Simulation summary

the Cu_n cluster (n = 2) on Si(100)-(2×1) precovered with one NH$_2$ + H pair per dimer, all NH$_2$ on a single side of the dimer row (prior to any reaction with the substrate) was studied in GGA-PBEsol (remark: the same calculation in r2SCAN+rVV10 missed its lab check; may include a change of the surface itself; an atom lies within the surface; a much lower form may have been missed; rests on an intact structure that is metastable against reacting with the surface; the heaped form may be barely stable, or a saddle), where its energy of the heaped or upright form less the flat-lying form equals 1.38 eV.
Within rev-vdW-DF2, Ru_6 cluster on monolayer WS$_2$ (prior to any reaction with the substrate) (remark: the same calculation in r2SCAN+rVV10 missed its lab check; its magnetic state differs between methods; the flat form isn't level) is found to have an energy of the heaped or upright form less the flat-lying form of -1.76 eV.
an adsorbed molybdenum cluster of 6 atoms on clean TiN(100) (prior to any reaction with the substrate) was studied in r²SCAN+rVV10 (remark: this method missed its lab check), where its energy of the heaped or upright form less the flat-lying form equals 0.50 eV.
the Ir_3 cluster on α-Al$_2$O$_3$(0001) hydroxylated with 15.3 bridging OH per nm² (prior to any reaction with the substrate) was studied in rev-vdW-DF2 (remark: the same calculation in r2SCAN+rVV10 missed its lab check; the flat form isn't level), where its energy of the heaped or upright form less the flat-lying form equals -0.51 eV.
Within RPBE, a 5-atom Ag cluster on W(110) (unreacted with the surface) (remark: the same calculation in r2SCAN+rVV10 missed its lab check) is found to have an energy of the heaped or upright form less the flat-lying form of 0.68 eV.
a 6-atom Au cluster on Ru(0001), with a quarter layer of O in hcp hollows (2×2) (unreacted with the surface) was studied in GGA-PBEsol (remark: the same calculation in r2SCAN+rVV10 missed its lab check; a larger cell may hold a lower, longer shape), where its energy of the heaped or upright form less the flat-lying form equals 0.21 eV.
Within rev-vdW-DF2, Fe_6 cluster on monolayer WSe$_2$ (prior to any reaction with the substrate) (remark: the same calculation in r2SCAN+rVV10 missed its lab check; a much lower form may have been missed) is found to have an energy of the heaped or upright form less the flat-lying form of -1.52 eV.
a 2-atom Ni cluster on α-cristobalite SiO2(101) with 4.9 single silanols per nm² (unreacted with the surface) was studied in rev-vdW-DF2 (remark: the same calculation in r2SCAN+rVV10 missed its lab check; may include a change of the surface itself; rests on an intact structure that is metastable against reacting with the surface), where its energy of the heaped or upright form less the flat-lying form equals -0.16 eV.
titanium cluster containing 6 atoms, supported on copper(111) (prior to any reaction with the substrate) was studied in r²SCAN+rVV10 (remark: this method missed its lab check; a larger cell may hold a lower, longer shape; its magnetic state differs between methods), where its energy of the heaped or upright form less the flat-lying form equals 0.13 eV.
a 3-atom Ir cluster on bare MgO(100) (unreacted with the surface) was studied in rev-vdW-DF2 (remark: the same calculation in r2SCAN+rVV10 missed its lab check), where its energy of the heaped or upright form less the flat-lying form equals -0.52 eV.
Within GGA-PBEsol, a 3-atom Cu cluster on bare TiC(100) (unreacted with the surface) (remark: the same calculation in r2SCAN+rVV10 missed its lab check) is found to have an energy of the heaped or upright form less the flat-lying form of 0.41 eV.
Within GGA-PBEsol, a supported Ti_6 cluster on a graphene sheet (prior to any reaction with the substrate) (remark: the same calculation in r2SCAN+rVV10 missed its lab check) is found to have an energy of the heaped or upright form less the flat-lying form of -0.95 eV.
a 4-atom Cu nanocluster on a single-layer 1T-PtSe$_2$ nanosheet (prior to any reaction with the substrate) was studied in HSE06+D3(BJ)//r²SCAN+rVV10 (remark: the same calculation in r2SCAN+rVV10 missed its lab check), where its energy of the heaped or upright form less the flat-lying form equals 0.11 eV.
Mo_6 cluster on monolayer MoS$_2$ (prior to any reaction with the substrate) was studied in HSE06+D3(BJ)//r²SCAN+rVV10 (remark: the same calculation in r2SCAN+rVV10 missed its lab check), where its energy of the heaped or upright form less the flat-lying form equals -1.86 eV.
Within r²SCAN+rVV10, a 2-atom Cu cluster on bare rutile TiO2(110) (unreacted with the surface) (remark: this method missed its lab check; the heaped form may be barely stable, or a saddle; depends on the slab's thickness) is found to have an energy of the heaped or upright form less the flat-lying form of 1.38 eV.
a 5-atom Ru cluster on Rh(111) (unreacted with the surface) was studied in r²SCAN+rVV10 (remark: this method missed its lab check; the slab's magnetism may be an artefact), where its energy of the heaped or upright form less the flat-lying form equals 0.44 eV.
an adsorbed ruthenium cluster of 6 atoms on clean ZrN(100) (prior to any reaction with the substrate) was studied in RPBE (remark: the same calculation in r2SCAN+rVV10 missed its lab check; the program warned about an electronic state; the flat form isn't level), where its energy of the heaped or upright form less the flat-lying form equals -0.97 eV.
Rh_3 cluster on monolayer MoSe$_2$ (prior to any reaction with the substrate) was studied in rev-vdW-DF2 (remark: the same calculation in r2SCAN+rVV10 missed its lab check; rests on an intact structure that is metastable against reacting with the surface), where its energy of the heaped or upright form less the flat-lying form equals 0.17 eV.
Within GGA-PBEsol, an adsorbed molybdenum cluster of 4 atoms on clean TaC(100) (prior to any reaction with the substrate) (remark: the same calculation in r2SCAN+rVV10 missed its lab check) is found to have an energy of the heaped or upright form less the flat-lying form of 3.12 eV.
Within RPBE, Ag3 cluster adsorbed on the bare (100) surface of distorted cubic TaN (prior to any reaction with the substrate) (remark: the same calculation in r2SCAN+rVV10 missed its lab check; a soft, vacancy-free slab, unlike the real crystal) is found to have an energy of the heaped or upright form less the flat-lying form of 0.34 eV.
gold cluster containing 3 atoms, supported on silver(111) (prior to any reaction with the substrate) was studied in GGA-PBEsol (remark: the same calculation in r2SCAN+rVV10 missed its lab check), where its energy of the heaped or upright form less the flat-lying form equals 0.76 eV.
Within rev-vdW-DF2, a 2-atom Pt cluster on bare AlN(10-10) (unreacted with the surface) (remark: the same calculation in r2SCAN+rVV10 missed its lab check) is found to have an energy of the heaped or upright form less the flat-lying form of 1.74 eV.
4-atom Ru nanocluster on adsorbate-free beta-Si$_3$N$_4$(0001) (prior to any reaction with the substrate) was studied in r²SCAN+rVV10 (remark: this method missed its lab check; the surface is metastable, as it has a lower form), where its energy of the heaped or upright form less the flat-lying form equals 0.61 eV.
Within GGA-PBEsol, the m-HfO$_2$($\bar{1}$11)-supported Cu_5 cluster (bare support) (prior to any reaction with the substrate) (remark: the same calculation in r2SCAN+rVV10 missed its lab check) is found to have an energy of the heaped or upright form less the flat-lying form of 0.56 eV.